Computed values

crystal & case & functional & remark & log10 of the high-pressure-limit rate constant (cm³ molecule⁻¹ s⁻¹) at 100 °C & log10 of the high-pressure-limit rate constant (cm³ molecule⁻¹ s⁻¹) at 200 °C & log10 of the high-pressure-limit rate constant (cm³ molecule⁻¹ s⁻¹) at 300 °C & log10 of the high-pressure-limit rate constant (cm³ molecule⁻¹ s⁻¹) at 400 °C \\
\hline
gas-phase abstraction Rh(MeCp)(chd) + F → Rh(cyclo[C(CH2)CHCHCHCH])(chd) + HF & chd: 1,3-cyclohexadiene & transition-state theory with Eckart tunneling on r2SCAN-D4//ωB97X-D3(BJ) & not checked against measurements; in ωB97M-V at 300 °C it's limited by collisions, so only an upper bound; overstated, as the saddle lies below the reactants & -9.3 & -9.2 & -9.2 & -9.2 \\